Simulation summary

IrCsSe2 (R3m) was studied in DFT (PBEsol), where its bulk modulus equals 63 GPa.
Within DFT (r2SCAN), Ga5NAs4 (I-4m2) is found to have a lowest optical phonon at the zone centre (negative if imaginary) of 61.70 cm⁻¹.
Ir2SrB2 (Fddd) was studied in hybrid DFT (HSE06), where its calculated band gap equals 0.00 eV.
Within hybrid DFT (HSE06), RbCsAuBi (Ama2) is found to have a formation energy of -0.47 eV/atom.
Ti2ZrB6 (R-3m) was studied in PET-OMat-S (machine-learned potential) (remark: without LO-TO splitting), where its highest zone-center phonon equals 857 cm-1.
Within PET-MAD-S 1.6 (machine-learned potential), BaLa2Cd (P4mm) (remark: without LO-TO splitting) is found to have a highest zone-center phonon of 103 cm-1.
Within rVV10, ordered WS0.25Te1.75 (P3m1) (remark: without LO-TO splitting) is found to have a highest zone-center phonon of 343 cm-1.
Within AM05, Zn3ZrTi2 (P4/mmm) (remark: doubtful: it includes the strain energy of another functional's geometry) is found to have a formation energy of -0.22 eV/atom.
Within r²SCAN+rVV10, Zr2Hf3Ir (R-3m) is found to have a formation energy of -0.38 eV/atom.
ZnMnS2 (P-4m2) was studied in PBEsol+DMFT, where its largest lasting moment of a d shell in the paramagnet equals 4.709 μB and its largest instantaneous moment of a d shell equals 4.740 μB.
Fe2KIO6 (R3) was studied in HISS (remark: doubtful), where its electron effective mass equals 6.82 m_e.
PtTa2Ti (Ama2) was studied in HISS, where its calculated band gap equals 0.00 eV.